Simulation summary

With HSE06, we obtain for NaAuF2 (space group P6222) a theoretical least direct gap of 2.74 eV, a density of 4.35 g/cm³ and an energy above competing phases of 148 meV/atom. With HSE06, we obtain for SrIn2P2 (space group P63/mmc) a theoretical least direct gap of 0.97 eV, a density of 4.79 g/cm³ and an energy above competing phases of -61 meV/atom. With HSE06, we obtain for caesium hexabromoniobate(V) (CsNbBr6) (space group C2/c) a theoretical least direct gap of 2.39 eV. With r2SCAN, we obtain for Cs2C7N10 (space group P1) a theoretical least direct gap of 2.70 eV. Calculations on SrTi(BO3)2 (space group R-3) with r2SCAN yield a theoretical least direct gap of 3.60 eV. With HSE06, we obtain for KNbB2O6 (space group Pmn21) a theoretical least direct gap of 5.26 eV and a density of 3.01 g/cm³. With HSE06, we obtain for EuCuTeF (space group P4/nmm) a theoretical least direct gap of 2.24 eV. With r²SCAN+U, we obtain for Mn2Fe2O5F3 (space group Amm2) a theoretical least direct gap of 0.93 eV. With HSE06, we obtain for FrCs3Cl4 (space group Im-3m) a theoretical least direct gap of 6.48 eV. Calculations on zinc(II) chloride (ZnCl2) (space group I41/amd) with HSE06 yield a theoretical least direct gap of 5.35 eV. With HSE06, we obtain for ordered WSe0.5S1.5 (space group P-6m2) a theoretical least direct gap of 1.42 eV. Calculations on thallium(III) oxide fluoride (TlOF) (space group Pnma) with r2SCAN yield a theoretical least direct gap of 0.20 eV. Calculations on FrCsTe (space group Pnma) with HSE06 yield a theoretical least direct gap of 2.36 eV. Calculations on ScSeBr (space group Pmmn) with HSE06 yield a theoretical least direct gap of 2.41 eV. Calculations on Li2ZnHfO4 (space group I-4m2) with PBE0 yield a theoretical least direct gap of 6.35 eV, a density of 6.72 g/cm³ and an energy above competing phases of 55 meV/atom. With PBE, we obtain for Fe2O(SO4)F2 (space group Ima2) a theoretical least direct gap of 1.36 eV. With HSE06, we obtain for CsRbS (space group P4/nmm) a theoretical least direct gap of 3.16 eV. Calculations on copper sesquioxide (Cu2O3) (space group Fdd2) with r2SCAN yield a theoretical least direct gap of 0.42 eV. When In4SnS8 (cubic, Fd-3m) is measured, the optical gap is 2.08 eV (powder, 298 K, diffuse reflectance Tauc plot). Calculations on stannum indium sulfide (In4SnS8) (space group R3m) with HSE06 yield a theoretical least direct gap of 1.31 eV, a density of 4.49 g/cm³ and an energy above competing phases of 16 meV/atom. With HSE06, we obtain for Tl2HfS3 (space group P21/m) a theoretical least direct gap of 1.69 eV. Calculations on dipotassium tritelluride (K2Te3) (space group Cmc21) with HSE06 yield a theoretical least direct gap of 1.12 eV. With HSE06, we obtain for Ba2AgTeO6 (space group I4/m) a theoretical least direct gap of 1.60 eV. Calculations on Cr3ReO6F2 (space group Cmmm) with r2SCAN yield a theoretical least direct gap of 0.30 eV. Calculations on CsMn3ZnSb3 (space group Pma2) with r2SCAN yield a theoretical least direct gap of 0.29 eV.